Calculated properties

rock salt ZrC was studied in GGA-PBEsol, where its formation enthalpy equals -0.94 eV per atom. Experimentally, it has a formation enthalpy of -44 kcal/mol (NaCl type, 298 K). AuTl2 in I4/mcm, tetragonal was studied in optB88-vdW (remark: doubtful: it includes the strain energy of another functional's geometry), where its formation enthalpy equals -0.01 eV per atom. In5NAs4 in R3m was studied in GGA-PBE, where its formation enthalpy equals -0.03 eV per atom. Within PBE+D4, InGa2AsP2 in P4mm, tetragonal (remark: doubtful: it includes the strain energy of another functional's geometry) is found to have a formation enthalpy of -0.04 eV per atom. A 2D sheet of ordered Hf0.5Zr0.5Se0.5S2.5 was studied in SCAN (remark: doubtful: it includes the strain energy of another functional's geometry), where its formation enthalpy equals -1.39 eV per atom. Within rev-vdW-DF2, a sheet of GeSb2STe3 in R3m (1 layer) is found to have a formation enthalpy of -0.10 eV per atom. ZnHfO3 in R3c was studied in SevenNet-l3i5 (machine-learned potential), where its formation enthalpy equals -2.64 eV per atom. Within PET-MAD-S 1.6 (machine-learned potential), Ga2CS in R3m is found to have a formation enthalpy of -0.19 eV per atom.